Computed values

compound, case, theory, remark, result
gaseous SiCl2BrI, name: bromodichloroiodosilane, CCSD(T)//ωB97X-D3(BJ), not checked against measurements, adiabatic electron affinity (EA_a) 1.26 eV; anion VDE 2.68 eV
gaseous MoCp2F2⁺, "doublet, cation of: bis(cyclopentadienyl)difluoromolybdenum", ωB97X-D3(BJ), -, highest Hirshfeld spin population on one cyclopentadienyl ligand 0.03; Hirshfeld spin population on each F atom 0.08
"hexafluorobutadiene adsorbed on TiN(111), with a full layer of NH in the places of the next N", "coverage 1.08 per nm², intact", r2SCAN+rVV10, not checked against measurements; an idealized termination, adsorption energy E_ads (negative = exothermic) -0.49 eV
layered hexagonal polymorph of Al0.75Sc0.25N (kept unbuckled) containing 4.17% beryllium in its cation sublattice and 4.17% oxygen in its anion sublattice, "stress-free, one quasi-random Al34Sc12Be2N46O2 cell", GGA-PBEsol, not checked against measurements, "energy difference from the wurtzite phase, E − E_wurtzite 84.5 meV per formula unit"